1. Si, divacancy, charge-state-specific ground-state geometry: DFT-r2SCAN (remark: the spin is unsure) relaxation volume in charge state 0 -26.6 Å^3, biaxial strain coefficient of the defect formation energy ((001) plane, tensile positive), lowest value over all orientations, charge state 0 106 meV/%, upper bound over defect orientations of the formation energy change per unit tensile biaxial strain in the (001) plane, defect charge 0 398 meV/%, lowest slope of formation energy vs. tensile strain among defect orientations, uniaxial stress along [110], charge 0 9 meV/%, highest slope of formation energy vs. tensile strain among defect orientations, uniaxial stress along [110], charge 0 364 meV/%
2. zinc-blende BN, Ni on the B site, charge-state-specific ground-state geometry: DD-r2SCAN (remark: not checked against measurements) relaxation volume in charge state 0 8.6 Å^3, slope of the defect formation energy versus biaxial strain in the (001) plane (tensile positive) for charge state 0 -344 meV/%, strain derivative of the defect formation energy under uniaxial tension along [110], charge state 0 -174 meV/%
3. GaAs, complex formed by O on the As site and a H interstitial, charge-state-specific ground-state geometry: DFT-HSE06 relaxation volume of the defect with charge +2, electron chemical potential at the VBM 10.3 Å^3, relaxation volume for q = +2, E_F at the CBM 48.1 Å^3, lowest (most negative or least positive) strain derivative of the formation energy among defect orientations, (001) biaxial tension, charge state +2, Fermi level at the valence band maximum -81 meV/%, maximum dE_f/dε over defect orientations for biaxial tensile strain in the (001) plane, q = +2, E_F at the VBM 3 meV/%, strain sensitivity of the defect formation energy under [110] uniaxial tensile stress, signed minimum over orientations (q = +2, Fermi level at VBM) -41 meV/%, maximum strain derivative of the defect formation energy over orientations, uniaxial tension along [110], charge state +2, Fermi level at the VBM 40 meV/%
4. polar orthorhombic HfO₂ (Pca2₁), hafnium–oxygen divacancy, charge-state-specific ground-state geometry: DFT-HSE06 (remark: not checked against measurements) relaxation volume of the defect with charge -3, electron chemical potential at the VBM 7.1 Å^3, relaxation volume for q = -3, E_F at the CBM 2.9 Å^3
5. beta-Ga₂O₃, C interstitial, charge-state-specific ground-state geometry: DD-r2SCAN (remark: not checked against measurements) relaxation volume of the defect with charge +2, electron chemical potential at the VBM 11.1 Å^3, relaxation volume for q = +2, E_F at the CBM 25.4 Å^3, rate of change of the formation energy with equibiaxial tensile strain in (001), charge +2, Fermi level at the top of the valence band 27 meV/%, dE^f/dε under [100] uniaxial tension, charge state +2, E_F = E_V 73 meV/%
6. 4H-SiC (P6₃mc), complex formed by As on the Si site and F on the C site, charge-state-specific ground-state geometry: DD-r2SCAN (remark: not checked against measurements) relaxation volume of the defect with charge +2, electron chemical potential at the VBM 7.3 Å^3, relaxation volume for q = +2, E_F at the CBM 8.2 Å^3, rate of change of the formation energy with equibiaxial tensile strain in (001), charge +2, Fermi level at the top of the valence band -308 meV/%, strain sensitivity of the defect formation energy under [100] uniaxial tensile stress, signed minimum over orientations (q = +2, Fermi level at VBM) -166 meV/%, maximum strain derivative of the defect formation energy over orientations, uniaxial tension along [100], charge state +2, Fermi level at the VBM -36 meV/%
7. Ni2Si (Pnma), off-center F on Ni's site, the 4c Ni site whose nearest neighbor is Si at 2.32 Å: DFT-r2SCAN defect relaxation volume (192-site supercell) 4.6 Å^3, nearest defect atom–Si distance 1.71 Å, distance of the F defect atom from the centre of its site 0.70 Å, Q_Bader(F), defect atom -0.92 e
8. theta-TaN (P-6m2), H on N's site: DFT-r2SCAN (remark: a doubtful electronic state; not checked against measurements) relaxation volume 1.4 Å^3, biaxial strain coefficient of the formation energy, (001) plane, tensile strain positive -72 meV/%, lowest slope of formation energy vs. tensile strain among defect orientations, uniaxial stress along [100] -63 meV/%, rate of change of the formation energy with uniaxial-stress tensile strain along [100], highest value over orientations 48 meV/%
9. cubic diamond (C), As–vacancy pair, in the most stable geometry along its diffusion pathway: DFT-PBEsol (remark: depends on the cell's size; a rival form or path lies close; the same calculation in r2SCAN missed its lab check) relaxation volume of the defect with charge -1, electron chemical potential at the VBM 5.0 Å^3, relaxation volume for q = -1, E_F at the CBM 4.2 Å^3
10. hexagonal La2O3 (P-3m1), C on O's site, in its lowest form at each charge: DFT-HSE06 (remark: not checked against measurements) relaxation volume of the defect with charge -2, electron chemical potential at the VBM 12.7 Å^3, relaxation volume for q = -2, E_F at the CBM 11.0 Å^3, rate of change of the formation energy with equibiaxial tensile strain in (001), charge -2, Fermi level at the top of the valence band -87 meV/%, dE^f/dε under [100] uniaxial tension, charge state -2, E_F = E_V -15 meV/%
11. zinc-blende Si₀.₅Ge₀.₅ (F4̄3m), complex formed by Sb on the Si site and a F interstitial, ordered alloy, lowest-energy configuration for each charge state: DFT-HSE06 (remark: not checked against measurements) relaxation volume in charge state 0 18.4 Å^3, biaxial strain coefficient of the defect formation energy ((001) plane, tensile positive), lowest value over all orientations, charge state 0 -128 meV/%, upper bound over defect orientations of the formation energy change per unit tensile biaxial strain in the (001) plane, defect charge 0 -126 meV/%, lowest slope of formation energy vs. tensile strain among defect orientations, uniaxial stress along [110], charge 0 -73 meV/%, highest slope of formation energy vs. tensile strain among defect orientations, uniaxial stress along [110], charge 0 -47 meV/%
12. wurtzite GaN (P63mc), F on N's site next to Li on Ga's site, in its lowest form at each charge: DD-r2SCAN (remark: not checked against measurements) relaxation volume in charge state 0 3.7 Å^3, slope of the defect formation energy versus biaxial strain in the (001) plane (tensile positive) for charge state 0 -85 meV/%, lowest slope of formation energy vs. tensile strain among defect orientations, uniaxial stress along [100], charge 0 -29 meV/%, highest slope of formation energy vs. tensile strain among defect orientations, uniaxial stress along [100], charge 0 -28 meV/%